Calculated properties

formula  symmetry  theory  energy of formation [eV per atom]
Ba10SrLa  I4/mmm, tetragonal  DFT (r2SCAN)  0.05
RhIn2  I4/mcm, tetragonal  r2SCAN-L  -0.36
Ta2Mo4CrWN4  I4mm  DFT-PBEsol  -0.60
SrAgCuGe2  I-4m2, tetragonal  hybrid DFT (HSE06)  -0.33